[HSE06@PBE] gallium aluminum nitride GaAlN2 (P3m1, #156), (11-20) facet, slab thickness = 7.9 Å: calculated band gap = 3.41 eV
[WC] MnCuCdAl intermetallic (P4mm, #99), (110) facet, slab thickness = 8.0 Å: calculated band gap = 0.00 eV